## ZnAgIn2Al6 [Amm2, no. 38]
HSEsol results
DOS within ~0.4 eV of EF: 0.285 states/eV per atom
Voigt–Reuss–Hill shear modulus: 28.62 GPa
modulus of elasticity (Hill average): 75.36 GPa
largest normal-mode wavenumber at the simulation cell's Brillouin-zone center: 372.3 cm^-1
νH: 0.317
polycrystalline longitudinal elastic wave velocity vl: 4.669 km/s

## Zr2TiRh3 [P4/mmm]
HISS results
computed band gap Eg: 0.00 eV

## LuCuO2 [P63/mmc], -1% biaxial strain in the (10-10) plane
DFT (PBEsol) results
strain-induced change in total energy: 2.607 meV/atom
mean biaxial stress (tension positive): -2.951 GPa

## CaMg5As4 [P-3m1, no. 164], under biaxial strain of -3% in the (10-10) plane
DFT (PBEsol) results
remark: without LO-TO splitting
highest-frequency Γ mode without LO–TO splitting: 292 cm^-1

## V5W3 [Cmmm]
PET-MAD-S 1.6 (machine-learned potential) results
remark: without LO-TO splitting
highest-frequency Γ mode without LO–TO splitting: 274 cm^-1

## Sr2HfS4 [Pbam, no. 55], -1% strain applied along the [010] axis
PET-OMAD-S (machine-learned potential) results
average volume per atom: 24.0 Å³ per atom

## ZrAl3-type Pd3In
SOGGA results
remark: doubtful: the average over energy may be far from the value at the Fermi level itself, and can even change the other way
DOS within ~0.2 eV of EF: 0.532 states/eV per atom

## Mg2SnHg3Se3Te3 [Cm, no. 8]
r2SCAN+SOC results
computed band gap Eg: 0.65 eV